Computed values

a shorted capacitor of polar (Pca21) Hf0.5Zr0.5O2 (001) between W(110) electrodes, 8 cation planes thick, ordered alloy, bcc W strained to fit the film, abrupt single-domain model, polarization counted from cubic fluorite, with Ta in place of all the outermost cations and 1/2 O added for each outermost cation at its top interface, polarized away from the top interface
functional: r2SCAN+rVV10
remark: not checked against measurements
top-contact Schottky barrier for electrons minus that of the stoichiometric contact: 0.48 eV